Simulation summary

| crystal | space group | method | pressure coefficient of the band gap dE_g/dP [meV/GPa] | calculated dE_g/d ln V [eV] | bulk modulus of elasticity [GPa] |
|---|---|---|---|---|---|
| orthorhombic CdBeTe2 | Pmc21, orthorhombic | r²SCAN+rVV10 | -37.2 | 1.86 | 49.9 |